DFT results

Al-substituting S at the [001] symmetric tilt Σ5 (310) grain boundary in CsCl-type IrAl, one solute atom per 0.85 nm² by DFT-r2SCAN (remark: not checked against measurements) => solute-induced change in the work of separation per solute atom in the Rice-Wang model, lowest-energy site on either fracture surface (negative = embrittling) -1.62 eV, change in ideal work of separation per area, solute in its most stable free-surface site on either side -0.31 J/m2, free-surface segregation energy ΔE_seg^FS in IrAl, relative to the solute on a substitutional bulk site, for the most stable site on either fracture surface (negative = segregation favored) -4.45 eV
bare ruthenium(0001), reaction [C2H3O2]* + Ru(tmm)(CO)3 → [C2H3O2]Ru(tmm)(CO)2* + CO (Ru(tmm)(CO)3 = tricarbonyl(trimethylenemethane)ruthenium) at a full inhibitor layer of acetic acid (bound by AcOH → C2H3O2* + ½ H2; 7.6 per nm²), less one molecule per cell,, 1.57 nm² cell by optB88-vdW//r2SCAN+rVV10 (remark: not checked against measurements) => reaction energy from the separated reactants to the adsorbed products 1.23 eV, reaction energy including product desorption, relative to the separated reactants 1.29 eV
Rh–ligand bond breaking in Rh(CH3CH(CH2)CH3)F3* to produce RhF3* + CH3CH(CH2)CH3* on the Al/Rh-terminated RhAl(110) slab by RPBE//rev-vdW-DF2 (remark: this method puts whole depositions too far uphill) => reaction energy at infinite separation of the adsorbed species 0.91 eV
amorphous InGaZnO4 quenched at 270 K/ps, Ga atom (bonded to 5 O at 1.90 to 2.00 Å), defect-free, quenched sample 8 by HSE06 on r2SCAN geometries (remark: such values missed their lab check; a learned potential made the glass) => C_Q (e²qQ/h) of ⁷¹Ga 16.6 MHz
Si(CH3)3(N(C(CH3)(NCH(CH3)2))(CH(CH3)2)) adsorbed on Cu(111) by detailed balance with unit sticking on r2SCAN+rVV10//rev-vdW-DF2 (remark: the same calculation in rev-vdW-DF2 missed its lab check on binding energies) => log10(k_d/s⁻¹) for desorption at 200 °C 6.6, log10(k_d/s⁻¹) for desorption at 300 °C 8.5, log10(k_d/s⁻¹) for desorption at 400 °C 9.8
ruthenium cluster containing 2 atoms, supported on iridium(111), unreacted with the surface by RPBE (remark: the same calculation in r2SCAN+rVV10 missed its lab check) => energy of the heaped or upright form less the flat-lying form 2.20 eV
gas-phase ligand-exchange reaction InCl3 + BH3 → InHCl2 + BH2Cl by ωB97X-D3(BJ) => d(In–H) of the new bond in the first product 1.69 angstrom, Mayer bond order of the new In-H bond in the first product 0.95, q_In (Hirshfeld, product 1) 0.62 e
amorphous SiO2 film surface with an areal OH density of 4.1/nm², reaction O-[C6H15Si]* + HfCp(NMe2)3 → O-Hf(C5H5)(NMe2)2* + [C6H15Si]NMe2 (HfCp(NMe2)3 = (cyclopentadienyl)tris(dimethylamido)hafnium) at a full inhibitor layer of butyl(dimethylamino)dimethylsilane (bound by SiMe2(nBu)(NMe2) + H* → SiC6H15* + C2H7N; 2.1 per nm²), less one molecule per cell,, 1.45 nm² cell by rev-vdW-DF2//r2SCAN+rVV10 (remark: not checked against measurements; from a constrained structure, not a true saddle; one patch of a glass that a learned potential made; the slab has a lower form) => transition-state energy referenced to the reactants at infinite separation 0.98 eV, activation barrier from the adsorbed state 1.93 eV
TiN (titanium nitride) (Fm-3m, #225), in shear on (110) along [1-10], other stresses relaxed by DFT-r2SCAN (remark: past the first instability in r2SCAN) => strain normal to the shear plane at 14% shear strain 2.7 %, strain normal to the shear plane at 17.5% shear strain 4.3 %, strain normal to the shear plane at 21% shear strain 6.1 %, strain normal to the shear plane at 24.5% shear strain 8.0 %
aqueous Si-O scission with OH⁻ as the etching species (Si(OH)3-OSiH3 cluster for SiO2), 4 further explicit waters, etchant at 1 mol/L, associative path by LC-ωPBE-D3(BJ)/SMD//B3LYP-D4 (remark: this method missed its lab check; the change with temperature is unreliable) => decadic logarithm of the Eyring–Polanyi rate per bond in s⁻¹ at 80 °C with etchant at 1 mol dm⁻³ 2.7
gaseous SiMe3(NHtBu), name: (tert-butylamino)trimethylsilane by ωB97M-V without VV10//ωB97X-D3(BJ) => magnitude of the dipole moment 0.58 D
sublimation Zn2(C8H18NO)2(Et)2(s) → Zn2(C8H18NO)2(Et)2(g) (C8H18NO has SMILES CC(CN(C)C)C(C)(C)[O-]), molecular crystal, space group P21/c, 2 formula units per primitive cell by rev-vdW-DF2 (remark: this method missed its lab check on differences between like compounds; probably too high, as the crystal has no thermal expansion or disorder) => solid-to-vapor entropy change at 1 bar and 298 K 252 J/(mol K)
Nb (niobium) (Im-3m, #229), Mo-vacancy complex (V_Nb–Mo_Nb), in the lowest form on its migration path by RPBE (remark: a rival form or path lies close; the same calculation in PBEsol missed its lab check) => relaxation volume -10.6 Å3
gas-phase ion-pair formation e⁻ + BEt3 → BEt2⁺ + C2H5⁻ + e⁻ by r2SCAN-D4//ωB97X-D3(BJ) (remark: not checked against measurements) => 0 K thermochemical limit for the reaction 10.29 eV
gas-phase reaction AlMe2Cl(OMe2) → AlMe2Cl + Me2O by r2SCAN-D4//PBE0-D3(BJ) (remark: this method missed its lab check) => BDE at 298 K 99.6 kJ mol⁻¹
gas-phase reaction TiI4 → TiI3 + I by a collision-limit estimate on ωB97M(2)//PBE0-D3(BJ) with Lindemann falloff (remark: not checked against measurements) => log10 of the upper-bound rate coefficient in s⁻¹ (300 °C, 100 Pa N2 buffer gas) -8.3
monoclinic hafnium oxide (P2_1/c, #14), substitutional Cr on the Hf site (Cr_Hf), charge -2, spin 2, about C1 symmetry, nucleus: Hf with 7 O at 2.04 to 2.28 Å, 3.48 Å from the atom with the most spin, mean of 2 alike by PBEsol on HSE06 geometries => Voronoi atomic spin population ρ 0.008 electrons
gaseous Fe(acac)2, name: bis(acetylacetonato)iron by r2SCAN-D4//ωB97X-D3(BJ) (remark: not checked against measurements; not a one-electron transition, so may not be a spectrum's first strong band) => vertical detachment energy (VDE) of the anion 0.65 eV
short-circuited metal-ferroelectric-metal capacitor of P4mm PbTiO3(001) with SrO-terminated SrRuO3(001) as the metal, 17 cation planes thick, ending in TiO2, cubic perovskite SrRuO3 strained to fit the film, abrupt single-domain model, with Hf in place of all the outermost cations at its top interface, polarized away from the top interface, at the interface that the polarization points away from by r2SCAN+rVV10 (remark: not checked against measurements) => distance between the film's outermost cation plane and the first electrode plane 2.30 angstrom, vertical buckling in the electrode's terminating layer at the interface 0.25 angstrom, areal Bader charge density of the nearer half of the electrode 2.64 e/nm², mean QTAIM charge of the outermost O atoms in the film -1.34 e, maximum height of the film's O atoms above its outermost cation plane 0.45 angstrom
In-Ga-Zn oxide (amorphous, 3:1:2 metal atomic ratio), O atom (bonded to 2 In and 2 Zn; 2.98 Å from the defect) at interstitial H (charge -1; as a hydroxyl; nearest metals Ga at 2.3 Å, In at 2.7 Å, In at 2.7 Å, Zn at 3.1 Å and In at 3.2 Å) by DFT-r2SCAN (remark: such values missed their lab check; a learned potential made the glass; metals trap two of the electrons, and in HSE06 such forms are almost never as stable as charge +1; includes a lasting rearrangement of the glass) => ¹⁷O quadrupole coupling constant (C_Q) 3.09 MHz, electric field gradient asymmetry parameter 0.07
isolated slab of 13 cation layers cleaved from bulk rutile GeO2 (P42/mnm) along the (001) plane, bare by r2SCAN+rVV10 (remark: not checked against measurements) => γ_surf (mean of both faces) 2.57 J/m2, relative energy E_rel (bulk P42/mnm rutile = 0) 479.0 meV per cation, absolute difference in E_vac between the top and bottom surfaces 0.00 eV
reaction Ti(CH3)2Cp2(g) + 3 Al(CH3)3(g) → Al3Ti(s) + 21/5 CpH(g) + 89/10 H2(g) by ωB97M-V with measured sublimation enthalpies and rev-vdW-DF2's formation energy of the solid (remark: this method missed its lab check) => enthalpy of reaction at 298 K 5.69 eV
aqueous deprotonation reaction [Se(OH)3]⁺ → [SeO(OH)2] + H⁺ by PBE0-D3(BJ)/SMD//B3LYP-D4 with no outer waters and a literature proton hydration energy (remark: the same calculation in ωB97M-V/SMD missed its lab check; the method's mean absolute error on like measurements is 4.1 log units) => pK_a at 25 °C -7.0
bare molybdenum(110), reaction MoO2Cl2 → MoO2Cl* + Cl*, 1.12 nm² cell, gas at 10 Pa by transition-state theory on rev-vdW-DF2//r2SCAN+rVV10 (remark: this method missed its lab check on sticking probabilities; an upper limit; no saddle was found) => base-10 logarithm of the reactive sticking coefficient, 250 °C 0.0
amorphous TiO2 film surface with an areal OH density of 4.1/nm², inhibitor layer of acetic acid (bound by AcOH + OH* → C2H3O2* + H2O), 1.46 nm² cell by optB88-vdW//r2SCAN+rVV10 (remark: r2SCAN+rVV10 missed its lab check on layers' densities and losses; one patch of a glass that a learned potential made) => reaction energy per added molecule from 0 to 0.7 per nm² -0.71 eV, reaction energy per added molecule from 0.7 to 1.4 per nm² -0.37 eV, reaction energy per added molecule from 1.4 to 2 per nm² -0.16 eV, reaction energy per added molecule from 2 to 2.7 per nm² -0.23 eV, reaction energy per added molecule from 2.7 to 3.4 per nm² -0.17 eV, reaction energy per added molecule from 3.4 to 4.1 per nm² -0.06 eV
wurtzite-type Zn0.67Mg0.33O containing Al at 4.17% of cation sites and charge-balancing cation vacancies at 2.08% of cation sites, stress-free, one quasi-random Zn29Mg16Al2O48 cell by DFT-PBEsol (remark: not checked against measurements) => c-axis longitudinal acoustic velocity with piezoelectric stiffening 6.61 km s⁻¹
c-silicon, In on a lattice site complexed with Au on a lattice site (In_Si–Au_Si), net spin 1 μB at charge -1 and 0 μB at charge -2 by HISS => ΔQ (-1/-2) 2.41 amu^½ Å, largest single-atom relaxation between charge states -1 and -2 0.12 angstrom
beta-silicon nitride, substitutional Mg on the Si site (Mg_Si), charge 0, Cs symmetry, local vibrational mode: the 3rd highest of 6, mostly of atoms other than the defect's Mg, in a phonon gap by RPBE at r2SCAN's lattice (remark: its lab check passed, but had no case like this) => harmonic wavenumber 829 cm-1
wurtzite AlN co-doped with Mg (8.33% of cation sites) and Zr (8.33% of cation sites), (0001) film at +3% biaxial strain, one quasi-random Al40Mg4Zr4N48 cell, single domain by DFT-r2SCAN (remark: not checked against measurements) => C11 309 GPa, C12 104 GPa, C13 110 GPa, C33 218 GPa, C44 122 GPa
gas-phase dissociative electron attachment e⁻ + BH(NEt2) → BH⁻ + NEt2 by B2GP-PLYP-D3(BJ)//ωB97X-D3(BJ) (remark: not checked against measurements) => 0 K thermochemical limit for the reaction 4.55 eV
pseudomorphic Fe on bare TaC(100) by r2SCAN+rVV10 (remark: this method missed its lab check on wetting) => layer 1 addition energy per atom, relative to the equilibrium bulk metal (negative: wets) 0.95 eV, formation energy per atom of monolayer 2 relative to the unstrained bulk metal -0.46 eV, formation energy per atom of monolayer 3 relative to the unstrained bulk metal 0.20 eV, change in surface energy on adding the first monolayer, relative to the bulk metal 1.54 J/m2, monolayer binding energy per adatom, relative to atoms in vacuum, for the first ML (> 0 if bound) 3.93 eV
Be-doped rock-salt MgO (2 Be replacing Mg in 16 formula units), one quasi-random cell, (001) film clamped to the lattice of TiN, space group P1, pseudocubic axes a ≤ b, single domain at 0 K and fixed strain by DFT (LDA) (remark: the same calculation in r2SCAN+rVV10 missed its lab check; r2SCAN+rVV10 misses the rise in permittivity seen in real (Be,Mg)O films) => average static dielectric constant 10.0, out-of-plane static κ 9.07, total (electronic + ionic) dielectric constant along a 10.2, static κ along the b axis 10.8, zero-frequency relative permittivity for E ∥ c 9.07